We ran DFT-r2SCAN on CaLaAu$_3$ (Cmcm) and found that its reflectance (λ = 450 nm) is 45 %, its reflectance (λ = 550 nm) is 49 %, its reflectance (λ = 633 nm) is 56 % and its reflectance (λ = 650 nm) is 57 %.